tetragonal ordered Hf0.25Zr0.75O2 (P-4m2, tetragonal) (-3% [001] uniaxial strain) was studied in DFT-PBE, where its mean transverse strain equals 0.315 %.

Within DFT-PBE, cristobalite-like BAsO4 (+2% [110] uniaxial strain) is found to have a mean transverse strain of -0.375 %.

trigonal GaIn2N2As (P3m1, trigonal) (+2% [0001] uniaxial strain) was studied in DFT-PBE, where its mean transverse strain equals -0.498 %.

trigonal Al6CoRu3 (P3m1, trigonal) (+0.5% [1-100] uniaxial strain) was studied in DFT-PBEsol, where its mean transverse strain equals -0.151 %.

Within DFT-PBE, AuCuSn2 (P-3m1) (+1.5% uniaxial strain along [1-100]) is found to have a mean transverse strain of -0.596 %.

Within DFT-PBEsol, alpha-WO3 (P4/nmm, tetragonal) (+1.5% [001] uniaxial strain) is found to have a mean transverse strain of -0.260 %.

Within DFT-PBEsol, rhombohedral AlInCdO4 (R3m, rhombohedral) (+1% [11-20] uniaxial strain) is found to have a mean transverse strain of -0.334 %.

Within DFT-PBEsol, rhombohedral Al2GaInP4 (R3m, rhombohedral) (+0.75% [0001] uniaxial strain) is found to have a mean transverse strain of -0.162 %.

Within DFT-PBEsol, TiHf2C2N (I4mm) (-4.5% uniaxial strain along [110]) is found to have a mean transverse strain of 0.819 %.

tetragonal FeSe (P4/nmm, tetragonal) (-1.5% [110] uniaxial strain) was studied in rev-vdW-DF2 (remark: doubtful), where its mean transverse strain equals 0.385 %.

Within DFT-PBE, rhombohedral BiSr3NaO6 (R-3c, rhombohedral) (+2.4% [1-100] uniaxial strain) is found to have a mean transverse strain of -0.603 %.

Within DFT-PBE, In3GaO6 (R3) (+1.2% uniaxial strain along [0001]) is found to have a mean transverse strain of -0.281 %.

Within rev-vdW-DF2, hexagonal BN (P-6m2, hexagonal) (+1.5% [11-20] uniaxial strain) is found to have a mean transverse strain of -0.156 %.

trigonal InBP2 (P3m1, trigonal) (+1% [0001] uniaxial strain) was studied in DFT-r2SCAN, where its mean transverse strain equals -0.232 %.

MgZnCu (Imma) (+1.2% uniaxial strain along [100]) was studied in DFT (LDA) (remark: doubtful), where its mean transverse strain equals -0.232 %.

trigonal AlGa2N3 (P3m1, trigonal) (+1.6% [0001] uniaxial strain) was studied in DFT-PBEsol, where its mean transverse strain equals -0.259 %.

trigonal GaAlIn4As4Sb2 (P3m1, trigonal) (-0.8% [1-100] uniaxial strain) was studied in DFT-PBEsol, where its mean transverse strain equals 0.253 %.

tetragonal SnCsIBr2 (P4/mmm, tetragonal) (+1% [110] uniaxial strain) was studied in DFT-r2SCAN, where its mean transverse strain equals -0.311 %.

PbAlGeH (P3m1) (-1.5% uniaxial strain along [0001]) was studied in DFT-PBEsol, where its mean transverse strain equals 0.322 %.

Within DFT-PBEsol, tetragonal AlZnMn2 (P4/mmm, tetragonal) (+1.6% [001] uniaxial strain) is found to have a mean transverse strain of -0.541 %.

Within DFT-PBEsol, PbSb2O6-type CaSb2O6 (P-31m) (+0.75% uniaxial strain along [1-100]) is found to have a mean transverse strain of -0.266 %.

tetragonal InSc2N3 (I4/mmm, tetragonal) (+1.5% [110] uniaxial strain) was studied in DFT-r2SCAN, where its mean transverse strain equals -0.379 %.

Within DFT-PBEsol, trigonal Al2In3ScN6 (P3m1, trigonal) (+1.5% [0001] uniaxial strain) is found to have a mean transverse strain of -0.422 %.

Within DFT-PBE, tetragonal Al4As3PO16 (I-4, tetragonal) (+3% [001] uniaxial strain) is found to have a mean transverse strain of -1.171 %.

Within DFT-PBE, rhombohedral Cs2HF (R-3m, rhombohedral) (+2.4% [0001] uniaxial strain) is found to have a mean transverse strain of -0.650 %.

Ca3Ag3P2As (P-6) (-2% uniaxial strain along [1-100]) was studied in DFT-PBEsol, where its mean transverse strain equals 0.526 %.

Within DFT-PBE, tetragonal Pd3Pt3CoMn (P-4m2, tetragonal) (-3.6% [001] uniaxial strain) is found to have a mean transverse strain of 1.498 %.

Within DFT-PBEsol, trigonal ordered MgSe0.75Te0.25 (P3m1, trigonal) (+0.8% [1-100] uniaxial strain) is found to have a mean transverse strain of -0.291 %.

rhombohedral Cr2Se3 (R-3, rhombohedral) (+0.75% [0001] uniaxial strain) was studied in DFT-PBEsol, where its mean transverse strain equals -0.212 %.

tetragonal Pd5B (I4/mmm, tetragonal) (-2.4% [110] uniaxial strain) was studied in DFT-PBE, where its mean transverse strain equals 0.851 %.

Within DFT-PBE, ZrTi3O8 (P-4m2) (+1.5% uniaxial strain along [001]) is found to have a mean transverse strain of -0.463 %.

Sr3MgPtO6 (R-3c) (+0.8% uniaxial strain along [1-100]) was studied in DFT (LDA), where its mean transverse strain equals -0.197 %.